| formula | system | method | remark | result |
|---|---|---|---|---|
| bare Mo(110) | reaction MoO2Br2 → MoO2Br* + Br* at a full inhibitor layer of acetic acid (bound by AcOH → C2H3O* + O* + ½ H2; 3.9 per nm²), 1.54 nm² cell, gas at 10 Pa | transition-state theory on optB88-vdW//r2SCAN+rVV10 | not checked against measurements; an unconfirmed saddle; with estimated vibrations | Arrhenius activation energy Ea with the adsorbed state as initial state, T = 400 °C 0.16 eV; log k (base 10, k in s⁻¹) for the surface reaction from the adsorbed state at 400 °C 12.0; log10(k_rev/s⁻¹) at 400 °C 11.0; log10(forward TOF / s⁻¹) at 400 °C, without the back reaction 4.1 |
| TiN(111) + 1 ML O (next-layer N sites) + 1/3 ML H (on O) | reaction O-H* + MoCl5 → O-MoCl4* + HCl at a full inhibitor layer of trimethoxy(propyl)silane (bound by Si(nPr)(OMe)3 + H* → SiC5H13O2* + CH4O; 1.8 per nm²), 1.62 nm² cell, gas at 10 Pa | transition-state theory on rev-vdW-DF2//r2SCAN+rVV10 | not checked against measurements; each molecule is taken to wait as the bound ion; from a constrained structure, not a true saddle; the adsorbed precursor is ionized, so this holds only at about one per cell; with estimated vibrations | Arrhenius activation energy Ea with the adsorbed state as initial state, T = 400 °C 0.89 eV; log k (base 10, k in s⁻¹) for the surface reaction from the adsorbed state at 400 °C 6.8 |
| clean W(110) | reaction [I]* + HfCl4 → Cl* + [I]HfCl3* at a full inhibitor layer of iodoethane (bound by EtI → C2H4* + I* + ½ H2; 2.7 per nm²), less one molecule per cell,, 1.48 nm² cell, gas at 10 Pa | transition-state theory on rev-vdW-DF2//r2SCAN+rVV10 | not checked against measurements; the reference layer relaxed to a lower form; with estimated vibrations | Arrhenius activation energy Ea with the adsorbed state as initial state, T = 250 °C 0.41 eV; log k (base 10, k in s⁻¹) for the surface reaction from the adsorbed state at 250 °C 9.2; log10(k_rev/s⁻¹) at 250 °C 6.2; log10(forward TOF / s⁻¹) at 250 °C, without the back reaction 4.1 |
| a-Al2O3 with an OH site density of 7.2 sites/nm² | reaction O-H* + MoCl5 → O-MoCl4* + HCl at a full inhibitor layer of acetic acid (bound by AcOH + OH* → C2H3O2* + H2O; 5.4 per nm²), 1.11 nm² cell, gas at 10 Pa | transition-state theory on rev-vdW-DF2//r2SCAN+rVV10 | not checked against measurements; a higher saddle may lie on the way; a surface atom is drawn up, over an unknown barrier; an unconfirmed saddle; one patch of a glass that a learned potential made; other bonds change too; the reference layer relaxed to a lower form; the slab has a lower form; with estimated vibrations | Arrhenius activation energy Ea with the adsorbed state as initial state, T = 400 °C 2.72 eV; log k (base 10, k in s⁻¹) for the surface reaction from the adsorbed state at 400 °C -7.2; log10 γ (γ = reaction probability per collision) at 400 °C -20.3 |
| bare Ru(0001) | reaction HfCp(NMe2)3 → C11H22HfN3* + H* (by C-H scission; HfCp(NMe2)3 = (cyclopentadienyl)tris(dimethylamido)hafnium) at a full inhibitor layer of iodoethane (bound by EtI → C2H4* + I* + ½ H2; 2.5 per nm²), 1.57 nm² cell, gas at 10 Pa | transition-state theory on rev-vdW-DF2//r2SCAN+rVV10 | not checked against measurements; an unconfirmed saddle; with estimated vibrations | Arrhenius activation energy Ea with the adsorbed state as initial state, T = 250 °C 0.60 eV; log k (base 10, k in s⁻¹) for the surface reaction from the adsorbed state at 250 °C 2.6; log10 γ (γ = reaction probability per collision) at 250 °C -10.4 |
| methylated amorphous SiO2 with 2.8 Si-CH3/nm² and 1.4 OH/nm² (model of SiOCH) | reaction O-H* + RuCp2 → O-Ru(C5H5)* + CpH (RuCp2 = bis(cyclopentadienyl)ruthenium), 1.45 nm² cell, gas at 10 Pa | transition-state theory on HSE06-D3(BJ)//r2SCAN+rVV10 | r2SCAN+rVV10 missed its lab check on sticking probabilities; a lower path may exist; one patch of a glass that a learned potential made; the slab may have a lower form | Arrhenius activation energy Ea with the adsorbed state as initial state, T = 250 °C 2.15 eV; log k (base 10, k in s⁻¹) for the surface reaction from the adsorbed state at 250 °C -8.5; log10(k_rev/s⁻¹) at 250 °C 6.9; log10 γ (γ = reaction probability per collision) at 250 °C -19.2 |
| amorphous TiO2 with 4.1 OH per nm², carrying the product of O-H* + MoF6 → O-MoF5* + HF (with that O pulled off the surface in the product's settled form) | reaction MoOF5* + H2 → MoHOF4* + HF, 1.46 nm² cell, gas at 10 Pa | transition-state theory on rev-vdW-DF2//r2SCAN+rVV10 | not checked against measurements; one patch of a glass that a learned potential made; the adsorbed and transition states count from slightly different forms of the surface; the precursor's own reaction is doubtful; the reference surface relaxed to a lower form; the surface rearranged as it relaxed | Arrhenius activation energy Ea with the adsorbed state as initial state, T = 250 °C 1.50 eV; log k (base 10, k in s⁻¹) for the surface reaction from the adsorbed state at 250 °C -5.2 |
| amorphous HfO2 with 6.7 OH per nm² | reaction Hf(NMe2)4 → HfC8H24N4(H)* (in which the surface's O-H bond parts, with what it took from the surface in brackets; Hf(NMe2)4 = tetrakis(dimethylamido)hafnium) at a full inhibitor layer of hexamethyldisilazane (bound by SiMe3(NHSiMe3) + H* → SiC3H9* + SiC3H11N; 2.5 per nm²), 1.19 nm² cell, gas at 10 Pa | transition-state theory on r2SCAN+rVV10 | not checked against measurements; one patch of a glass that a learned potential made; with estimated vibrations | Arrhenius activation energy Ea with the adsorbed state as initial state, T = 250 °C 0.28 eV; log10 of the first-order pre-exponential factor for reaction of the adsorbed species in s⁻¹ at 250 °C 10.8; log k (base 10, k in s⁻¹) for the surface reaction from the adsorbed state at 250 °C 8.1; log10(forward TOF / s⁻¹) at 250 °C, without the back reaction -2.3 |
| amorphous WO3 with an OH density of 4.1 nm⁻², as a model of native W oxide | reaction O-H* + Ru(tmm)(CO)3 → O-Ru(CO)3(tmm·H)* (Ru(tmm)(CO)3 = tricarbonyl(trimethylenemethane)ruthenium), 1.46 nm² cell, gas at 10 Pa | transition-state theory on optB88-vdW//r2SCAN+rVV10 | r2SCAN+rVV10 missed its lab check on sticking probabilities; one patch of a glass that a learned potential made | Arrhenius activation energy Ea with the adsorbed state as initial state, T = 250 °C 0.86 eV; log k (base 10, k in s⁻¹) for the surface reaction from the adsorbed state at 250 °C 4.3; log10(k_rev/s⁻¹) at 250 °C 1.9; log10(forward TOF / s⁻¹) at 250 °C, without the back reaction -1.6 |
| clean Cu(111) | reaction Ru(EtCp)(NC4H4) → C11H12NRu* + H* (by C-H scission; Ru(EtCp)(NC4H4) = (ethylcyclopentadienyl)(pyrrolyl)ruthenium), 0.88 nm² cell, gas at 10 Pa | transition-state theory on optB88-vdW//r2SCAN+rVV10 | r2SCAN+rVV10 missed its lab check on sticking probabilities; a lower, reacted state exists; crowded by its periodic images; with estimated vibrations | Arrhenius activation energy Ea with the adsorbed state as initial state, T = 250 °C 1.73 eV; log k (base 10, k in s⁻¹) for the surface reaction from the adsorbed state at 250 °C -3.0; log10(k_rev/s⁻¹) at 250 °C 1.0; log10 γ (γ = reaction probability per collision) at 250 °C -7.5 |
| amorphous Si3N4 with 4.3 NH2 and 4.3 NH per nm² | reaction [C2H3O2]* + Mo(CO)6 → [C2H3O2]Mo(CO)5* + CO at a full inhibitor layer of acetic acid (bound by AcOH + NH2* → C2H3O2* + NH3; 4.3 per nm²), less one molecule per cell,, 1.16 nm² cell, gas at 10 Pa | transition-state theory on optB88-vdW//r2SCAN+rVV10 | not checked against measurements; its edge-sharing tetrahedra may be unusually reactive; one patch of a glass that a learned potential made; the slab has a lower form; with estimated vibrations | Arrhenius activation energy Ea with the adsorbed state as initial state, T = 250 °C 1.15 eV; log k (base 10, k in s⁻¹) for the surface reaction from the adsorbed state at 250 °C 1.7; log10(k_rev/s⁻¹) at 250 °C 7.3; log10 γ (γ = reaction probability per collision) at 250 °C -8.4 |
| AlN(0001) slab in which three of every four top aluminum atoms carry NH2 and the fourth carries NH3 | reaction N-H* + Ru(cymene)(chd) → N-Ru(cymene)(chd·H)* (Ru(cymene)(chd) = (1,3-cyclohexadiene)(p-cymene)ruthenium), 1.00 nm² cell, gas at 10 Pa | transition-state theory on HSE06-D3(BJ)//r2SCAN+rVV10 | r2SCAN+rVV10 missed its lab check on sticking probabilities; a higher saddle may lie on the way; a lower path may exist; crowded by its periodic images; the polar slab has an unscreened field | Arrhenius activation energy Ea with the adsorbed state as initial state, T = 250 °C 2.25 eV; log k (base 10, k in s⁻¹) for the surface reaction from the adsorbed state at 250 °C -9.7; log10(forward TOF / s⁻¹) at 250 °C, without the back reaction -15.3 |
| OH-covered Cu2O(100) (5.6 bridging OH per nm²), a model for native Cu oxide | reaction O-H* + MoCl5 → O-MoCl4* + HCl at a full inhibitor layer of (dimethylamino)trimethylsilane (bound by SiMe3(NMe2) + H* → SiC3H9* + C2H7N; 2.8 per nm²), 1.43 nm² cell, gas at 10 Pa | transition-state theory on rev-vdW-DF2//r2SCAN+rVV10 | not checked against measurements; an unconfirmed saddle; its electronic state is in doubt; the adsorbed precursor is ionized, so this holds only at about one per cell; with estimated vibrations | Arrhenius activation energy Ea with the adsorbed state as initial state, T = 400 °C 2.26 eV; log k (base 10, k in s⁻¹) for the surface reaction from the adsorbed state at 400 °C -4.3 |
| amorphous MoO3 with an OH density of 4.1 nm⁻², as a model of native Mo oxide | reaction O-H* + Hf(NMe2)4 → O-Hf(NMe2)3* + HNMe2 (Hf(NMe2)4 = tetrakis(dimethylamido)hafnium) at a full inhibitor layer of (dimethylamino)trimethylsilane (bound by SiMe3(NMe2) + H* → SiC3H9* + C2H7N; 2.7 per nm²), less one molecule per cell,, 1.46 nm² cell, gas at 10 Pa | transition-state theory on optB88-vdW//r2SCAN+rVV10 | not checked against measurements; from a constrained structure, not a true saddle; its electronic state is in doubt; one patch of a glass that a learned potential made; the true top may be higher; with estimated vibrations | Arrhenius activation energy Ea with the adsorbed state as initial state, T = 250 °C 0.75 eV; log k (base 10, k in s⁻¹) for the surface reaction from the adsorbed state at 250 °C 5.4; log10(k_rev/s⁻¹) at 250 °C 4.1; log10 γ (γ = reaction probability per collision) at 250 °C -0.1 |
| a-Ta2O5 with an OH site density of 4.7 sites/nm² | reaction C5H13O2Si* + H2 → C5H14O2Si + H* at a full inhibitor layer of trimethoxy(propyl)silane (bound by Si(nPr)(OMe)3 + H* → SiC5H13O2* + CH4O; 1.6 per nm²), 1.27 nm² cell, gas at 10 Pa | transition-state theory on ωB97M-V//r2SCAN+rVV10 | r2SCAN+rVV10 missed its lab check on layers' densities and losses; one patch of a glass that a learned potential made; the slab has a lower form | Arrhenius activation energy Ea with the adsorbed state as initial state, T = 250 °C 2.51 eV; log k (base 10, k in s⁻¹) for the surface reaction from the adsorbed state at 250 °C -12.9; log10(k_rev/s⁻¹) at 250 °C 1.8; Ea,des of the gaseous product at 250 °C (Arrhenius) 1.15 eV; log10 of the first-order rate constant for desorption of the gaseous product in s⁻¹ at 250 °C 8.1; log10 γ (γ = reaction probability per collision) at 250 °C -26.6 |
| hydroxylated monoclinic ZrO2 (-111) surface with a bridging OH density of 4.5 nm⁻² | reaction O-H* + Hf(NMe2)4 → O-Hf(NMe2)3* + HNMe2 (Hf(NMe2)4 = tetrakis(dimethylamido)hafnium) at a full inhibitor layer of bis(dimethylamino)dimethylsilane (bound by SiMe2(NMe2)2 + H* → SiC4H12N* + C2H7N; 2.3 per nm²), less one molecule per cell,, 1.33 nm² cell, gas at 10 Pa | transition-state theory on r2SCAN+rVV10 | not checked against measurements; with estimated vibrations | Arrhenius activation energy Ea with the adsorbed state as initial state, T = 250 °C 0.45 eV; log10 of the first-order pre-exponential factor for reaction of the adsorbed species in s⁻¹ at 250 °C 13.1; log k (base 10, k in s⁻¹) for the surface reaction from the adsorbed state at 250 °C 8.8; log10(k_rev/s⁻¹) at 250 °C 8.5; log10 γ (γ = reaction probability per collision) at 250 °C 0.0 |
| bare TiSi2 (C54) (001) | reaction Ru(acac)2(CO)2 → Ru(acac)(CO)2* + acac* (with further changes of bonds; Ru(acac)2(CO)2 = bis(acetylacetonato)dicarbonylruthenium), 1.57 nm² cell, gas at 10 Pa | transition-state theory on optB88-vdW//r2SCAN+rVV10 | r2SCAN+rVV10 missed its lab check on sticking probabilities; a higher saddle may lie on the way; a lower, reacted state exists; crowded by its periodic images; includes a rearrangement of the surface; its electronic state is in doubt; other bonds change too; the adsorbed molecule has a nearly broken bond; the slab has a lower form | Arrhenius activation energy Ea with the adsorbed state as initial state, T = 250 °C 1.13 eV; log k (base 10, k in s⁻¹) for the surface reaction from the adsorbed state at 250 °C 4.0; log10(forward TOF / s⁻¹) at 250 °C, without the back reaction 3.8 |